DFT results

At the optB86b-vdW level, IrPdSi2 (P21/m) shows a density of states within about 0.2 eV of the Fermi level of 0.239 states/eV per atom.
At the DFT-LDA level, the neutral point defect V_Ti in tetragonal AlTiN (I-4m2) (30 atoms per supercell) (remark: doubtful: the average over energy may be far from the value at the Fermi level itself, and can even change the other way) shows a density of states within about 0.4 eV of the Fermi level of 0.531 states/eV per atom.
At the PBEsol+DMFT level, Ta substituting for Ca in scheelite-type CaMoO4 (I41/a) (1 in 4) shows a largest lasting moment of a d shell in the paramagnet of 0.874 μB and a largest instantaneous moment of a d shell of 1.647 μB.
At the BLYP level, the point defect Sr_Rb in tetragonal Ca2KRbSb2 (P4mm) (1/4 substitution) (remark: doubtful: it includes the strain energy of another functional's geometry) shows a substitution energy of 0.65 eV.
According to r2SCAN+SOC, the point defect Mo_Ti in cubic CuNi4Ti (F-43m) (1/4 substitution) has a density of states within about 0.4 eV of the Fermi level of 0.737 states/eV per atom.
At the DFT (PBEsol) level, the neutral point defect V_Tb in tetragonal Ag2TbSi2 (I4/mmm) (25 atoms per supercell) shows a mean outward shift of the defect site's first shell of neighbours of -0.006 Å and a largest shift of a host atom of 0.036 Å.
At the PBEsol+SOC level, monoclinic dinickel diphosphate (C2/m) (remark: not the ground state) shows a net moment of 0.36 μB/atom.
At the DFT (PBEsol) level, Au8Sn (I4/mmm) shows a volume of 17.6 Å³/atom.